Calculated properties

| Crystal | Symmetry | Case | Method | Remark | Result |
|---|---|---|---|---|---|
| orthorhombic Gd3BiO4Br4 | #38 | - | an estimate of Ce³⁺'s light (r2SCAN+U ΔSCF and a learned potential's force constants, scaled to measurement) | - | estimated E_em (Ce³⁺, 5d→4f) 3.12 eV |
| cubic Ni2Zn3Ge | #227 | - | r2SCAN+rVV10 | - | formation energy from the elements -0.22 eV per atom |
| monoclinic SnTe3 | #11 | - | r2SCAN+rVV10 | - | formation energy from the elements -0.08 eV per atom |
| triclinic Mg3Fe4V6O24 | #2 | - | r2SCAN+U | - | bulk modulus 97 GPa |
| Pd13Al2 | P-1 | (221) surface | r2SCAN meta-GGA | - | work function φ 5.05 eV |
| Cd4BeS5 | I-4 | - | a fit to the RPA's screening (on r2SCAN's bands) | - | screening wavenumber 1.26 Å⁻¹ |
| orthorhombic Sr2ThO4 | #55 | (010) facet | the study of adsorption in HSE06 (starting from r2SCAN's structures) | - | adsorption energy E_ads of Cl at the HSE06 level 0.25 eV |
| beta-TeO3 | - | - | HSE06 hybrid DFT | without LO-TO splitting | highest-frequency Γ mode without LO–TO splitting 895 cm-1 |
| Zn3BeTe4 | P-43m | (310) surface | r2SCAN+rVV10 | perhaps lowered by a distortion | surface formation energy 0.62 J/m2 |
| tetragonal K4Nb3O10 | #139 | - | r2SCAN meta-GGA | the magnetic order is undecided | largest site-resolved magnetic moment 0.22 μB; J_s 0.05 T; Fermi-level spin polarization magnitude 86 %; energetic preference for ferromagnetism over the lowest-lying alternative ordering 0.0 meV per magnetic atom |
| triclinic Ag24RuSb7O32 | #1 | - | HSE06 hybrid DFT | - | computed bandgap energy 1.18 eV |
| cubic PaTiTc2 | #225 | (211) facet | r2SCAN meta-GGA | - | surface formation energy 1.75 J/m2 |
| orthorhombic Tb2PdO4 | #64 | - | HSE06 hybrid DFT | 4f levels left out | computed bandgap energy 1.87 eV |
| monoclinic Cu2GaSe2S | #9 | neutral V_{Cu} defect | r2SCAN meta-GGA | - | change in total cell magnetization due to one vacancy 0.00 μB |
| alpha-SrCN2 | - | - | r2SCAN+rVV10, without spin-orbit coupling, over all directions | - | effective mass of electrons 0.65 m_0 |
| triclinic SrAg8Cd3Zn12Ga8S32 | #1 | - | r2SCANh | - | computed fundamental gap including spin–orbit effects 2.69 eV; theoretical density 4.42 g/cm^3; energy above the lowest-energy combination of other phases 24 meV/atom |
| monoclinic Hg(SCN)2 | #12 | - | HSE06 hybrid DFT | - | computed minimum direct band gap 3.46 eV |
| Pb6SnO8 | F-43m | - | r2SCAN meta-GGA | - | bulk modulus 26 GPa |
| SrLaInO4 | Pca21 | - | r2SCAN meta-GGA | - | computed bandgap energy 3.49 eV |
| CuCd2GaSe4 | I-42m | interstitial O | r2SCAN+rVV10, against HSE06's band edges | - | donor transition level below the conduction band minimum 1.14 eV; acceptor ionisation energy (E_A − E_V) 1.02 eV; depth of the deepest CTL from the closest band edge 0.34 eV |
| orthorhombic Hf3SnC | #63 | (130) facet | DFT (PBEsol) | - | surface formation energy 1.85 J/m2 |
| cubic Y3CuO6 | #206 | - | r2SCAN meta-GGA | - | computed minimum direct band gap 1.11 eV |
| orthorhombic Zr4AlC2 | #63 | dilute Se impurity | r2SCAN meta-GGA | - | enthalpy of solution of Se substituting for C -2.40 eV; enthalpy of solution of Se substituting for C at the solubility limit 0.84 eV; misfit volume of substitutional selenium on the carbon sublattice 15.0 Å^3 |
| Ba2Rh2In | C2/c | (11-1) surface | r2SCAN meta-GGA | - | adsorption energy of intact H2O (r²SCAN) -0.91 eV |